Simulation summary

With HSE06+D3(BJ), we obtain for S_O near the amorphous HfO2/MoS2 monolayer heterointerface (1.2 Å into the amorphous HfO2 from interface 1, at a site bonded to 3 Hf) (remark: one site in one model; a metastable level; includes a wider rearrangement of the stack; not converged with the cell's size; this method missed its lab check) a transition level above valence band of monolayer MoS2 (+4/+3) of 1.98 eV, a transition level below conduction band of monolayer MoS2 (+4/+3) of 0.14 eV, a transition level above valence band of amorphous HfO2 (+4/+3) of 2.81 eV, a transition level below conduction band of amorphous HfO2 (+4/+3) of 2.75 eV, a transition level above valence band of monolayer MoS2 (+3/+2) of 0.44 eV and a transition level below conduction band of monolayer MoS2 (+3/+2) of 1.68 eV.
Calculations on Cl on P's site in zinc-blende GaP (F-43m) (neutral, Cl relaxed off the site, 1e20 defects/cm³) with PBEsol (partly with r²SCAN force constants) + T-matrix and Boltzmann transport (remark: the same calculation in r2SCAN missed its lab check; rough, as an atom is too loosely held to be harmonic) yield a lattice thermal conductivity at 200 K of 30.9 W/(m K), a lattice thermal conductivity at 400 K of 18.6 W/(m K) and a lattice thermal conductivity at 600 K of 13.9 W/(m K).